the reaction CHCHC* → C2H2* + C* on Si-terminated C54-TiSi2(111) by harmonic transition-state theory on optB88-vdW//rev-vdW-DF2 (remark: the same calculation in rev-vdW-DF2 missed its lab check on barriers; the surface itself rearranges; the saddle has no imaginary mode on a rigid slab) => log10 of the reverse reaction rate per site in s⁻¹ at unit coverages and 300 °C 2.0
bond scission of adsorbed Al(CH$_{3}$)I that gives Al(CH$_{3}$)* and I* on molybdenum (321) by harmonic transition-state theory on r2SCAN+rVV10//rev-vdW-DF2 (remark: the same calculation in rev-vdW-DF2 missed its lab check on barriers; no saddle, as the path falls straight to the products; a reactant or product has no intact minimum) => log10 of the reverse reaction rate per site in s⁻¹ at unit coverages and 300 °C 11.0
reaction Ru(cod)(CO)3* + O* → Ru(CO)3* + cyclo[CH(O)CH2CH2CHCHCH2CH2CH]* on Ru(0001), cod: 1,5-cyclooctadiene by harmonic transition-state theory on rev-vdW-DF2 (remark: this method missed its lab check on barriers; the barrier may be too low, as DFT didn't follow the whole path; a much lower path may exist; only an estimate, as no saddle converged) => log10 of the reverse reaction rate per site in s⁻¹ at unit coverages and 300 °C -14.6
surface reaction Al(C$_{2}$H$_{5}$)$_{2}$(a) → Al(C$_{2}$H$_{5}$)(a) + C$_{2}$H$_{5}$(a) over Al-terminated TiAl(110) (γ phase) by harmonic transition-state theory on r2SCAN+rVV10//rev-vdW-DF2 (remark: the same calculation in rev-vdW-DF2 missed its lab check on barriers; no saddle, as the path falls straight to the products; the slab's lower magnetic state isn't used; a reactant or product has no intact minimum) => log10 of the reverse reaction rate per site in s⁻¹ at unit coverages and 300 °C 11.5
*Al(CH$_{3}$CH(CH$_{2}$)CH$_{3}$)2 + *IrCl(CO)$_{3}$ → *Al(CH$_{3}$CH(CH$_{2}$)CH$_{3}$)2Cl + *Ir(CO)$_{3}$ step over the Al–Ir-terminated IrAl (110) facet by harmonic transition-state theory on r2SCAN+rVV10//rev-vdW-DF2 (remark: the same calculation in rev-vdW-DF2 missed its lab check on barriers; an adsorbate has partly split; only an estimate, as no saddle converged) => log10 of the reverse reaction rate per site in s⁻¹ at unit coverages and 300 °C 5.3
reaction Al(EtCp)Cl* → Al(EtCp)* + Cl* on Al-terminated RuAl(100) by harmonic transition-state theory on optB88-vdW//rev-vdW-DF2 (remark: the same calculation in rev-vdW-DF2 missed its lab check on barriers; a lower minimum than the products' lies just after the saddle) => log10 of the reverse reaction rate per site in s⁻¹ at unit coverages and 300 °C 12.5
Nb–F bond scission of NbF* to Nb* + F* over the Si termination of NbSi$_{2}$(10$\bar{1}$2) by harmonic transition-state theory on rev-vdW-DF2 (remark: this method missed its lab check on barriers; the surface itself rearranges; the saddle has no imaginary mode on a rigid slab; an earlier saddle may be higher) => log10 of the reverse reaction rate per site in s⁻¹ at unit coverages and 300 °C 13.1
the reaction SiFI2* → SiFI* + I* on Si-terminated hexagonal MoSi2(10-11) by harmonic transition-state theory on rev-vdW-DF2 (remark: this method missed its lab check on barriers; the surface itself rearranges) => log10 of the reverse reaction rate per site in s⁻¹ at unit coverages and 300 °C 4.3
I2* → 2 I* on the Al-terminated (110) surface of Al$_{3}$Ti by harmonic transition-state theory on rev-vdW-DF2 (remark: this method missed its lab check on barriers; no saddle, as the path falls straight to the products; a reactant or product has no intact minimum) => log10 of the reverse reaction rate per site in s⁻¹ at unit coverages and 300 °C 7.4
Al(CH$_{3}$)$_{3}$Br* + ScBr$_{2}$* → Al(CH$_{3}$)$_{2}$Br* + Sc(CH$_{3}$)Br$_{2}$* on Al$_{3}$Sc(111) (Al/Sc termination) by harmonic transition-state theory on r2SCAN+rVV10//rev-vdW-DF2 (remark: the same calculation in rev-vdW-DF2 missed its lab check on barriers; the saddle is only one stage's, and another may be higher; DFT didn't follow the whole path) => log10 of the reverse reaction rate per site in s⁻¹ at unit coverages and 300 °C 5.3
reaction SiC* → C* + Si* on Si-terminated MnP-type RhSi(011) (axes b < a < c) by harmonic transition-state theory on rev-vdW-DF2 (remark: this method missed its lab check on barriers) => log10 of the reverse reaction rate per site in s⁻¹ at unit coverages and 300 °C 10.0
reaction Al(N(CH3)2)2* → Al(N(CH3)2)* + N(CH3)2* on Al-terminated θ-CuAl2(001) precovered with 13.7 O per nm², 1.46 nm² cell by harmonic transition-state theory on r2SCAN+rVV10//rev-vdW-DF2 (remark: the same calculation in rev-vdW-DF2 missed its lab check on clean surfaces' barriers; the surface itself rearranges; the layer rearranges into a lower form than its reference; the layer has a lower arrangement that the search missed; the saddle has no imaginary mode on a rigid slab; may include a further rebuilding of the surface; may be too fast, as any rise to the separated fragments isn't counted) => log10 of the reverse reaction rate per site in s⁻¹ at unit coverages and 300 °C 7.9
bond scission of adsorbed SiSiSi that gives Si$_{2}$* and Si* on iridium (211) by harmonic transition-state theory on r2SCAN+rVV10//rev-vdW-DF2 (remark: the same calculation in rev-vdW-DF2 missed its lab check on barriers; the barrier may be too low, as DFT didn't follow the whole path) => log10 of the reverse reaction rate per site in s⁻¹ at unit coverages and 300 °C 11.3
the reaction Mo(NH3)Br4* → MoBr4* + NH3* on Mo/N-terminated β-Mo2N(001) by harmonic transition-state theory on optB88-vdW//rev-vdW-DF2 (remark: the same calculation in rev-vdW-DF2 missed its lab check on barriers; the program warned about an electronic state; no saddle was found on the path) => log10 of the reverse reaction rate per site in s⁻¹ at unit coverages and 300 °C 1.7
H atom transfer from adsorbed CHOH to the Si-terminated (112) surface of tetragonal WSi$_{2}$, leaving HCO* by harmonic transition-state theory on r2SCAN+rVV10//rev-vdW-DF2 (remark: the same calculation in rev-vdW-DF2 missed its lab check on barriers) => log10 of the reverse reaction rate per site in s⁻¹ at unit coverages and 300 °C 0.6
the reaction CH3CHCH2* → CH2CHCH2* + H* on Rh(111) precovered with 4.0 CH3C per nm², 1.01 nm² cell by harmonic transition-state theory on RPBE//rev-vdW-DF2 => log10 of the reverse reaction rate per site in s⁻¹ at unit coverages and 300 °C 5.9